R3m-phase InGaZnO4 doped on the Zn site at Sc/(Sc + Zn) = 25 at.% (3.1×10²¹ Sc atoms/cm³), crystalline, Ga and Zn in distinct layers, ordered neutral dopants, lattice constants fixed at pristine r2SCAN values, SOC neglected by DFT (r2SCAN) (remark: the same calculation in HSE06 missed its lab check) => Burstein–Moss shift of the undoped host at the same electron concentration in the rigid-band approximation 1.984 eV, rigid-band conductivity effective mass of the pure host at the same free-electron density 0.659 m_0, unscreened Drude plasma frequency of the pure host with equivalent rigid-band electron doping 2.53 eV
hexagonal ZnO (P63mc) with Br substituting for 6.25% of the O atoms (2.6×10²¹ cm⁻³), periodically doped with neutral impurities, r2SCAN cell parameters from before doping, excluding SOC by DFT (r2SCAN) (remark: the same calculation in HSE06 missed its lab check) => Burstein–Moss shift of the undoped host at the same electron concentration in the rigid-band approximation 1.998 eV, rigid-band conductivity effective mass of the pure host at the same free-electron density 0.584 m_0, unscreened Drude plasma frequency of the pure host with equivalent rigid-band electron doping 2.50 eV
C-substituted InAs (F-43m, 1.56% C occupancy on the As site, 2.8×10²⁰ cm⁻³), periodically repeated neutral impurity, at the pure host's r2SCAN+rVV10 lattice constants, SOC not included by DFT (r2SCAN) (remark: the same calculation in HSE06 missed its lab check) => doping-induced increase in optical bandgap 0.200 eV, hole conductivity effective mass 0.477 m_0, unscreened plasma frequency 0.896 eV
InAs:C (F-43m, [C] = 1.1×10²¹ cm⁻³, 6.25% of the As sublattice), periodically repeated neutral impurity, at the pure host's r2SCAN+rVV10 lattice constants, SOC not included by DFT (r2SCAN) (remark: the same calculation in HSE06 missed its lab check) => absorption-edge blueshift of the pristine host in the rigid-band approximation (RBA) at equivalent hole doping 0.555 eV, Drude effective mass for an equal density of holes in the rigid bands of the undoped host 0.499 m_0, bare plasma energy for the same number of holes in the rigid bands of the undoped host 1.75 eV
P42/mnm SnO2 with [W_Sn] = 1.1×10²¹ cm⁻³ (4.17% of Sn sites), periodically doped with neutral impurities, r2SCAN cell parameters from before doping, excluding SOC by LAK on r²SCAN geometries (remark: the same calculation in HSE06 missed its lab check; dopant states pin the Fermi level, so the carrier count is an estimate) => Burstein–Moss shift of the undoped host at the same electron concentration in the rigid-band approximation 1.046 eV, rigid-band conductivity effective mass of the pure host at the same free-electron density 0.357 m_0, unscreened Drude plasma frequency of the pure host with equivalent rigid-band electron doping 1.56 eV
C-substituted InAs (F-43m, 3.12% C occupancy on the As site, 5.6×10²⁰ cm⁻³), periodically repeated neutral impurity, at the pure host's r2SCAN+rVV10 lattice constants, SOC not included by DFT (r2SCAN) (remark: the same calculation in HSE06 missed its lab check) => absorption-edge blueshift of the pristine host in the rigid-band approximation (RBA) at equivalent hole doping 0.396 eV, Drude effective mass for an equal density of holes in the rigid bands of the undoped host 0.473 m_0, bare plasma energy for the same number of holes in the rigid bands of the undoped host 1.27 eV
c-Ge (Fd-3m) at a substitutional Al doping level of 6.8×10²⁰ cm⁻³ (atomic fraction 1.56%), periodically repeated neutral dopants, lattice constants fixed at the undoped r2SCAN values, no SOC, L-point conduction band edge by HSE06 on r²SCAN geometries (remark: this method missed its lab check) => doping-induced increase in optical bandgap 0.561 eV, hole conductivity effective mass 0.291 m_0, unscreened plasma frequency 1.80 eV
ZnO:Ta (P6₃mc) with [Ta] = 8.8×10²⁰ cm⁻³ (2.08% of Zn sites), neutral impurities periodically arranged on sites of 3m symmetry, undoped crystal's r2SCAN cell dimensions, no spin-orbit interaction by LAK on r²SCAN geometries (remark: the same calculation in HSE06 missed its lab check) => Burstein–Moss shift of the undoped host at the same electron concentration in the rigid-band approximation 1.140 eV, rigid-band conductivity effective mass of the pure host at the same free-electron density 0.438 m_0, unscreened Drude plasma frequency of the pure host with equivalent rigid-band electron doping 1.67 eV